{"formula": "the gas-phase reaction SbH2(NEt2) → SbH2(NHEt) + C2H4", "xc": "transition-state theory on r2SCAN-D4//PBE0-D3(BJ)", "remark": "not checked against measurements", "log10 of the first-order rate coefficient at the high-pressure limit, in s⁻¹, at 200 °C": -12.7, "log10 of the first-order rate coefficient at the high-pressure limit, in s⁻¹, at 300 °C": -8.2, "log10 of the first-order rate coefficient at the high-pressure limit, in s⁻¹, at 400 °C": -4.9}
{"formula": "rhodium silicide", "sg": "#198", "case": "free-standing [111] NW (diameter 0.64 nm), 20 atoms per repeat, as Rh10Si10", "xc": "RPBE on rescaled r2SCAN geometries", "remark": "this method missed its lab check on elements' work functions; counted from a Fermi level inside its gap", "work function [eV]": 4.35}
{"formula": "bare W(110)", "case": "tetrakis(dimethylamido)hafnium adsorbed on a full inhibitor layer of diethyl sulfide (bound by Et2S → C2H5S* + C2H5*; 2.7 per nm²), 1.48 nm² cell", "xc": "r2SCAN+rVV10", "remark": "not checked against measurements", "molecular adsorption energy (negative if bound) [eV]": -0.77}
{"formula": "amorphous oxide with a metal composition of In:Ga:Zn = 1:4:1", "case": "In atom (neighbours O at 2.06, 2.11, 2.14, 2.19, 2.23 and 2.49 Å; nearest metal Ga at 3.07 Å; 3.96 Å from the defect) at an O vacancy (charge +1; the missing O was bonded to 2 Ga; nearest metals Ga at 1.9 Å, Ga at 2.4 Å, Zn at 2.7 Å, Ga at 2.9 Å and Zn at 3.0 Å)", "xc": "r2SCAN meta-GGA", "remark": "a learned potential made the glass; this form is never the stable one in HSE06", "s-orbital spin population in the atom's PAW sphere [electrons]": 0.003, "p component of the local spin magnetization in the PAW sphere [electrons]": 0.000, "l = 2 spin population in the atom's PAW augmentation sphere [electrons]": 0.000}
{"formula": "Al3Ni", "sg": "#62", "case": "V_Ni center", "xc": "RPBE + transition-state theory with r2SCAN vibrations", "remark": "the same calculation in r2SCAN missed its lab check on diffusion in compounds; a lower path may exist", "log10 of the defect diffusion coefficient along the c axis in cm²/s at 300 °C": -21.1}
{"formula": "zinc blende boron phosphide", "case": "Cr_B center, charge +1, 2 unpaired electrons, no free-carrier scattering, 1e20 defects/cm³", "xc": "HSE06 (partly with r2SCAN force constants) + T-matrix and Boltzmann transport", "remark": "the same calculation in r2SCAN missed its lab check on dopants that give free carriers; leaves out scattering by the defect's spin or reorientation; from a small supercell, whose images affect the defect strongly", "lattice thermal conductivity κ_L at 200 K [W/m-K]": 241, "lattice thermal conductivity κ_L at 400 K [W/m-K]": 122, "lattice thermal conductivity κ_L at 600 K [W/m-K]": 89.3}
{"formula": "gallium phosphide", "sg": "#216", "case": "glide on (111) with slip vector 1/6[11-2], in the glide set, under 3% tensile strain along the plane's normal, counting the work against that constant stress", "xc": "r2SCAN meta-GGA", "remark": "not checked against measurements", "unstable stacking fault energy γ_usf with relaxation only normal to the slip plane [mJ/m²]": 1322, "normalized displacement at the GSFE curve maximum, with atoms relaxed only normal to the fault plane": 0.5, "τ_max (relaxed only along the normal) [GPa]": 19.64, "γ-surface energy at the full slip vector, atoms relaxed only perpendicular to the slip plane [mJ/m²]": 31.7}
{"formula": "amorphous SiO2 with 4.1 OH per nm²", "case": "reaction O-H* + MoO2Cl2 → O-MoO2Cl* + HCl at a full inhibitor layer of (dimethylamino)trimethylsilane (bound by SiMe3(NMe2) + H* → SiC3H9* + C2H7N; 2.8 per nm²), 1.45 nm² cell", "xc": "optB88-vdW//r2SCAN+rVV10", "remark": "not checked against measurements; one patch of a glass that a learned potential made; the slab has a lower form", "transition-state energy relative to the separated reactants [eV]": 0.72, "ΔE‡ (from the adsorbed state) [eV]": 1.29, "reaction energy with the products still adsorbed, referenced to the separated reactants [eV]": 0.05, "reaction energy including product desorption, relative to the separated reactants [eV]": 0.28}
{"formula": "one Ru atom adsorbed on the Cu(111) slab with an applied equibiaxial tensile strain of 3%", "xc": "r2SCAN+rVV10", "remark": "not checked against measurements", "adatom migration barrier for hopping in the most favorable direction [eV]": 0.028}
{"formula": "nickel disilicide", "sg": "#225", "case": "free-standing [100] NW (diameter 1.66 nm), 90 atoms per repeat, as Ni30Si60", "xc": "r2SCAN meta-GGA", "remark": "this method missed its lab check on elements' work functions", "work function [eV]": 4.74}
{"formula": "bare Ru(0001) slab", "case": "reaction Hf(NMe2)4 → C8H23HfN4* + H* (by C-H scission; Hf(NMe2)4 = tetrakis(dimethylamido)hafnium) at a full inhibitor layer of 2,2,6,6-tetramethyl-3,5-heptanedione (enol) (bound by Hthd → C11H19O2* + ½ H2; 1.9 per nm²), less one molecule per cell,, 1.57 nm² cell", "xc": "optB88-vdW//r2SCAN+rVV10", "remark": "not checked against measurements", "transition-state energy relative to the separated reactants [eV]": -0.93, "ΔE‡ (from the adsorbed state) [eV]": 0.46, "shift of the transition-state energy by the inhibitor, inhibited less uninhibited surface, each at its best site [eV]": 1.80, "reaction energy with the products still adsorbed, referenced to the separated reactants [eV]": -1.32}
{"formula": "F-terminated α-Al2O3(0001) (15.3 F/nm²)", "case": "ligand transfer F* + AlCl(CH3)2 → Cl* + AlF(CH3)2, which hands Cl to a top Al atom (originally bonded to 3 O and 3 F; already with 1 Cl in place of as many F), 1.37 nm² cell", "xc": "transition-state theory on ωB97M-V//r2SCAN+rVV10", "remark": "r2SCAN+rVV10 missed its lab check on barriers; a lower path may exist; a surface atom is also pulled from its site; the products lie above the transition state", "log10 of the reaction rate per free site (s⁻¹) from the gas at 1 Torr and 150 °C": -11.9, "log10 of the reaction rate per free site (s⁻¹) from the gas at 1 Torr and 250 °C": -9.7, "log10 of the reaction rate per free site (s⁻¹) from the gas at 1 Torr and 350 °C": -8.1, "log10 of the rate constant (s⁻¹) from the adsorbed state at 150 °C": -4.3, "log10 of the rate constant (s⁻¹) from the adsorbed state at 250 °C": -1.2, "log10 of the rate constant (s⁻¹) from the adsorbed state at 350 °C": 0.8}
{"formula": "(0001) surface of β-Si3N4 terminated by NH2 (6.0 nm⁻²) and NH (6.0 nm⁻²)", "case": "etch step (*N)2(*NH)Si(OCH3) + H2O(g) → (*N)2Si(OCH3)(OH)···*NH2 (H2O adding across the Si-N back bond (to *NH)), 1.50 nm² cell", "xc": "HSE06-D3(BJ)//r2SCAN+rVV10 with a ωB97M-V cluster correction", "remark": "r2SCAN+rVV10 missed its lab check on barriers", "intrinsic activation barrier (referenced to the adsorbed reactants) [eV]": 2.05, "transition-state energy relative to the separated reactants [eV]": 1.59, "reverse activation barrier [eV]": 0.70}
{"formula": "the reaction CH3OH* → CH3* + OH* on Al-terminated Al3Ti(110)", "xc": "harmonic transition-state theory on r2SCAN+rVV10//rev-vdW-DF2", "remark": "the same calculation in rev-vdW-DF2 missed its lab check on barriers; may include the slab's own magnetism", "log10(k_f/s⁻¹) at 200 °C": 2.3, "log10(k_f/s⁻¹) at 300 °C": 4.3, "log10(k_f/s⁻¹) at 400 °C": 5.7, "300 °C reverse rate constant per site at unit coverages, log10(k/s⁻¹)": -8.2, "log10 of the probability of reaction per surface impingement from the gas at 300 °C": -5.4}
{"formula": "reaction Ni(CH2CHCH2)Cp(g) + SiH3N(CH3)2(g) → NiSi(s) + 8/5 CpH(g) + CH3NCH2(g) + 11/5 H2(g)", "xc": "r2SCAN+rVV10//rev-vdW-DF2", "remark": "this method missed its lab check, putting depositions too far uphill", "reaction energy (electronic) [eV]": 0.40, "Gibbs reaction energy at 200 °C, all gases at 1 bar each [eV]": -1.54, "Gibbs reaction energy at 300 °C, all gases at 1 bar each [eV]": -1.89, "Gibbs reaction energy at 400 °C, all gases at 1 bar each [eV]": -2.23}
{"formula": "gas-phase reaction Pd(PMe3)2 → Pd(PMe3) + PMe3", "xc": "PBE0-D3(BJ)", "Pd-P bond length to the leaving ligand in the reactant [angstrom]": 2.260, "total Mayer-Wiberg bond order to the leaving ligand": 0.55, "relaxed force constant of the cleaved bond, before cleavage [N/m]": 147, "QTAIM charge of the leaving ligand in the reactant [e]": 0.18, "electronic bond dissociation energy without fragment relaxation [kJ mol⁻¹]": 173}